DFT results

- Rb2SnGe3O9 (P63/m, hexagonal): DFT-r2SCAN formation energy from the elements -1.93 eV atom⁻¹